Simulation summary

| Crystal | Space group | Case | Method | Remark | Result |
|---|---|---|---|---|---|
| InSi2P | Pmn21, #31 | - | r2SCAN+rVV10 | - | crystal density 3.71 g cm⁻³; cohesive energy 4.09 eV atom⁻¹ |
| CsCdAlAs2 | Pnma | (100) surface | r2SCAN+rVV10 | - | ionisation energy 2.52 eV |
| As2Se3 | C2/m | - | r2SCAN's bands fitted to HSE06's (with spin-orbit coupling) | - | HSE06 band gap of the underlying bands, including spin–orbit coupling 1.03 eV |
| Sr5P3H | P63/mcm | - | r2SCAN+rVV10 | - | crystal density 3.83 g cm⁻³; energy relative to competing phases -36 meV atom⁻¹; cohesive energy 3.74 eV atom⁻¹ |
| AuAsI | P-1, #2 | - | hybrid DFT (HSE06) | - | theoretical minimum direct band gap 1.62 eV |
| YZrPd6 | P63/mmc, #194 | - | DFT (r2SCAN) | - | net magnetization 0.00 μB/atom |
| NiGe(BO3)2 | R-3, #148 | temperature: 300 | r2SCAN+U | without scattering by spins | maximum directional κ_L at 300 K from the r2SCAN+U phonon Boltzmann transport equation 23.60 W/mK; κ_l,avg (300 K, isotopically pure, BTE, r²SCAN+U) 22.21 W/mK; lattice thermal conductivity along the a axis at 300 K from the Boltzmann transport equation with r2SCAN+U 23.60 W/mK; lattice contribution to the thermal conductivity along b at 300 K (Peierls–Boltzmann equation, r2SCAN with a Hubbard U correction) 23.60 W/mK; lattice thermal conductivity along the c axis at 300 K (BTE, r2SCAN+U) 17.12 W/mK |
| Be2Mn2Al3Rh5Se16 | P2, #3 | - | DFT (r2SCAN) | - | smallest zone-centre mode Grüneisen parameter γ_i (ω > 50 cm⁻¹) -0.19; Grüneisen parameter γ of the highest Γ-point mode 2.17; pressure derivative of the highest zone-centre vibrational frequency 10.72 cm⁻¹ per GPa; highest Γ-point phonon frequency without LO–TO splitting 424 cm-1; pressure slope dν/dP of the highest-wavenumber Raman band 10.72 cm⁻¹ per GPa; bulk modulus under hydrostatic pressure 86 GPa |